First-principles data

harmonic transition-state theory on RPBE//rev-vdW-DF2 predicts that the reaction Mo(PhEt)* → Mo* + PhEt* on Mo(110) precovered with 8.0 O per nm² (1.12 nm² cell, PhEt: ethylbenzene) (remark: the layer rearranges into a higher form than its reference, and a lower one may exist; only an estimate, as no saddle converged) has a log10 of the backward rate constant in site⁻¹ s⁻¹ at 300 °C and unit coverages of 11.1.
harmonic transition-state theory on rev-vdW-DF2 predicts that the elementary step SiClCH3* + * → CH3* + SiCl* on tetragonal MoSi2(112) with Si termination (remark: this method missed its lab check on barriers; the surface itself rearranges) has a log10 of the backward rate constant in site⁻¹ s⁻¹ at 300 °C and unit coverages of 0.6.
harmonic transition-state theory on optB88-vdW//rev-vdW-DF2 gives the surface dissociation step H2(ad) → 2 H(ad) on ruthenium(0001) with a pre-existing hydrogen coverage of 13.8 atoms per nm² (cell cross-section 1.02 nm^2) (remark: the same calculation in rev-vdW-DF2 missed its lab check on clean surfaces' barriers) a log10 of the backward rate constant in site⁻¹ s⁻¹ at 300 °C and unit coverages of 7.2 and a log10 γ (reaction probability per gas-phase collision with the surface, no blocking by the layer, 300 °C) of -0.6.
harmonic transition-state theory on optB88-vdW//rev-vdW-DF2 gives the reaction Ti(CH3)Cl3* + Si* → Ti(CH3)Cl2* + SiCl* on Si-terminated C49-TiSi2(021) (axes a < c < b) (remark: the same calculation in rev-vdW-DF2 missed its lab check on barriers; the surface itself rearranges) a log10 of the backward rate constant in site⁻¹ s⁻¹ at 300 °C and unit coverages of 0.5.